Calculated properties

r2SCAN meta-GGA run on orthorhombic RuMg2Na2H8 (space group Pbam) finished: elastic constant (C11) = 73.3 GPa, elastic constant (C12) = 22.6 GPa, elastic constant (C13) = 15.0 GPa, elastic constant (C22) = 80.9 GPa, elastic constant (C23) = 26.8 GPa, elastic constant (C33) = 122 GPa
r2SCAN meta-GGA run on B2 AuTm finished: elastic constant (C11) = 152 GPa, elastic constant (C12) = 80.8 GPa, elastic constant (C44) = 40.6 GPa
r2SCAN meta-GGA run on orthorhombic FeCr2C (space group Pnma) finished: elastic constant (C44) = 56.0 GPa, elastic constant (C55) = 143 GPa, elastic constant (C66) = 146 GPa
r2SCAN meta-GGA run on Hf2PdZn2 (space group P4/mbm) (remark: elastically unstable) finished: elastic constant (C11) = 145 GPa, elastic constant (C12) = 179 GPa, elastic constant (C13) = 110 GPa, elastic constant (C33) = 181 GPa, elastic constant (C44) = 96.2 GPa, elastic constant (C66) = 72.7 GPa
r2SCAN+rVV10 run on orthorhombic HgNaCsSe2 (space group Cmme) finished: elastic constant (C44) = 10.5 GPa, elastic constant (C55) = 11.0 GPa, elastic constant (C66) = 7.2 GPa
r2SCAN meta-GGA run on orthorhombic Ir2MgB2 (space group Fddd) finished: elastic constant (C11) = 173 GPa, elastic constant (C12) = 164 GPa, elastic constant (C13) = 187 GPa, elastic constant (C22) = 329 GPa, elastic constant (C23) = 129 GPa, elastic constant (C33) = 358 GPa
r2SCAN+rVV10 run on triclinic C12H23NO6 (space group P1) finished: elastic constant (C44) = 4.6 GPa, elastic constant (C55) = 6.3 GPa, elastic constant (C66) = 8.5 GPa, elastic constant (C14) = 1.2 GPa, elastic constant (C15) = -0.1 GPa, elastic constant (C16) = -1.7 GPa
r2SCAN meta-GGA run on monoclinic Sn3AuSr3 (space group C2/m) finished: elastic constant (C44) = 34.3 GPa, elastic constant (C55) = 24.8 GPa, elastic constant (C66) = 22.6 GPa, elastic constant (C15) = 7.5 GPa, elastic constant (C25) = 2.2 GPa, elastic constant (C35) = 3.9 GPa